Computed values

## YBi2RuO8 [No. 65]
DFT (r2SCAN) results
elastic stiffness C44: 65.0 GPa
elastic stiffness C55: 58.2 GPa
elastic stiffness C66: 24.6 GPa